Relaxed structures from a DFT study of the gas-phase protolysis WF3I3 + HI → WF2I4 + HF

They can include metastable forms and fragments. Learned potentials proposed many of the starting structures.

A free molecule (3 F, 3 I and 1 W atoms, singlet), relaxed in ωB97X-D3(BJ):
7
pbc="F F F"
W -0.037 0.025 0.046
F 0.421 -1.347 1.184
F -0.538 1.428 -1.034
F -1.116 0.728 1.393
I 1.931 1.471 1.01
I -2.126 -1.344 -0.765
I 1.465 -0.961 -1.833

A free molecule (2 F, 4 I and 1 W atoms, singlet), relaxed in ωB97X-D3(BJ):
7
pbc="F F F"
W 0.121 -0.053 0.034
F 0.639 -0.224 -1.722
F -0.223 0.027 1.838
I 0.661 2.477 -0.014
I -2.324 1.01 -0.639
I -1.327 -2.187 -0.164
I 2.453 -1.049 0.668
